Computed values

| crystal | space group | case | method | atomic volume [Å^3/atom] |
|---|---|---|---|---|
| magnesium titanium tin oxide Mg$_2$TiSnO$_6$ | R3 | (10$\bar{1}$0)-plane biaxial strain: -2.4% | PET-MAD-S 1.6 (machine-learned potential) | 10.4 |